Simulation summary

Ba2CoRhO6 [Fm-3m, cubic] | r²SCAN+U | net magnetic moment: 0.60 μB/atom
Cs2SbS2 [C2/m, monoclinic] | r²SCAN+rVV10 | density: 3.72 g/cm³ | energy above competing phases: 58 meV/atom | cohesive energy: 3.16 eV/atom